Computed values

When the (001) Zr$_{2}$RhNi$_{6}$ surface in C2/m (t$_{film}$ = 18.0 Å) is calculated with SevenNet-l3i5 (machine-learned potential), the surface energy is 1.61 J m-2.